First-principles data

tetragonal AgInSiS₄ (I4̄); r2SCAN meta-GGA; electron effective mass: 0.31 m_e
rhombohedral K₂BaSnI₆ (R3); r2SCAN meta-GGA; electron effective mass: 0.90 m_e
KRbTe (F-43m); r²SCAN+rVV10; electron effective mass: 0.31 m_e
tetragonal Ga₂SSe₂ (I4₁md); DFT-LDA; electron effective mass: 0.19 m_e
rhombohedral KCu₂BiCl₆ (R3̄); r2SCAN meta-GGA; electron effective mass: 0.78 m_e
MgScNO (Pmma); DFT (PBEsol); electron effective mass: 0.71 m_e
trigonal Cd₆S₅Se (P3m1); OFR2; electron effective mass: 0.12 m_e
monoclinic SrSnSe₂ (Cm); DFT-LDA (remark: doubtful: the gap is so narrow that the bands may be inverted); electron effective mass: 0.13 m_e
tetragonal K₂Mg₂SbP (P4mm), (1,1) superlattice; HLE17; electron effective mass: 0.28 m_e
tetragonal Hg₂SnSiP₄ (I4̄); DFT-LDA; electron effective mass: 0.05 m_e
monoclinic Li₂ZnThTe₄ (P2/m); r2SCAN meta-GGA; electron effective mass: 0.43 m_e
tetragonal AgLi₂AsS₄ (I4̄2m); r2SCAN meta-GGA; electron effective mass: 0.62 m_e